Calculated properties

Within GGA-PBEsol, tetragonal Cr2Ga (I4/mcm) is found to have a ΔE_f of 0.21 eV per atom. C6Cl2P2S4 (P21/c) was studied in r2SCAN+D3(BJ), where its ΔE_f equals 0.09 eV per atom. tetragonal Hg2Zn5Te7 (I-4m2) was studied in MACE-MPA-0+D3(BJ) (machine-learned potential), where its ΔE_f equals -0.29 eV per atom. orthorhombic copper antimony ditelluride (CuSbTe2) (Cmmm) was studied in WC, where its ΔE_f equals 0.12 eV per atom. Within MACE-MPA-0+D3(BJ) (machine-learned potential), tetragonal La2BiAlO6 (I4/m) is found to have a ΔE_f of -2.87 eV per atom. monoclinic Ga2AlPTe3 (Cm) was studied in MACE-MPA-0 (machine-learned potential), where its ΔE_f equals -0.39 eV per atom. Within HSE, CdHgZn2S4 (Pm) is found to have a ΔE_f of -0.70 eV per atom. Within LAK, WAs2 (Pa-3) (remark: doubtful: it includes the strain energy of another functional's geometry) is found to have a ΔE_f of 0.71 eV per atom. Within PET-OMat-S (machine-learned potential), tetragonal TiNbAs (P4/nmm) is found to have a ΔE_f of -0.45 eV per atom. Within LDA, InGaSe2Te (Cm) (remark: doubtful: it includes the strain energy of another functional's geometry) is found to have a ΔE_f of -0.38 eV per atom. IrTl2AsO8 (Cmmm) was studied in LDA (remark: doubtful: it includes the strain energy of another functional's geometry), where its ΔE_f equals -1.01 eV per atom. Within PBEsol+D3(BJ), triclinic AlSe2 (P1) (remark: doubtful: it includes the strain energy of another functional's geometry) is found to have a ΔE_f of -0.52 eV per atom.